Crystal & Symmetry & System & Theory & Calculated energy band gap [eV] & observed \\
\hline
Hf₂Zr₂S₃Se₅ & P3m1 & (0001)-plane biaxial strain: +3%, cell clamped out of plane & r2SCAN+D3(BJ) & 1.0 & - \\
alpha-quartz germanium(IV) oxide & - & (0001)-plane biaxial strain: +3%, cell clamped out of plane & DD-RSH-CAM & 7.9 & unstrained GeO2 (hexagonal, quartz type, P3121): band gap 6.6 eV \\
La₂SeO₅ & Aem2 & under 4 GPa & TPSSh & 4.2 & - \\
Y₂La₂O & P4/mmm & - & BEEF-vdW & 0.0 & - \\